Calculated properties

- CNCO(ads) → CN(ads) + CO(ads) on Ru(10-15): optB88-vdW//rev-vdW-DF2 (remark: not checked against measurements) reaction energy with each species adsorbed separately -1.55 eV
- amorphous In-Ga-Zn oxide (In:Ga:Zn = 2:1:2), In atom (neighbours O at 2.09, 2.12, 2.20, 2.21 and 2.25 Å; nearest metal In at 3.09 Å; 2.49 Å from the defect) at an O vacancy holding two H (charge +1; as two H on metals; the missing O was bonded to 3 In and 1 Zn; nearest metals In at 2.0 Å, Zn at 2.1 Å, In at 2.3 Å, In at 2.5 Å and Zn at 3.6 Å): HSE06 on r2SCAN geometries (remark: a learned potential made the glass; the structure isn't a minimum in HSE06; this method's Ga and In couplings were 30 to 70% too small in two measured radicals; the isotropic part lacks core polarization; this form is never the stable one in HSE06) isotropic hyperfine constant A<sub>iso</sub> of ¹¹⁵In -67.0 MHz, ¹¹⁵In A-tensor principal value (smallest by absolute value) -61.8 MHz, second-strongest principal hyperfine coupling to the indium-115 nucleus -68.6 MHz, ¹¹⁵In HFCC (largest-magnitude principal component) -70.4 MHz
- periclase (magnesium oxide), magnesium–oxygen divacancy (V<sub>Mg</sub>–V<sub>O</sub>), charge +1, spin 1/2, about C4v symmetry, nucleus: O with 5 Mg at 2.02 to 2.06 Å, 3.07 Å from the atom with the most spin, mean of 4 alike: r2SCAN on HSE06 geometries ¹⁷O NQCC -0.87 MHz, ∫(ρ↑ − ρ↓) dV over the atom's Voronoi cell 0.036 electrons
- neutral Sr atom interacting with a neutral Os atom in vacuum, lowest electronic state found, spin-unrestricted: scalar-relativistic CCSD(T) (remark: unlike r2SCAN's) 2M_S at R = 1.8 Å 0.00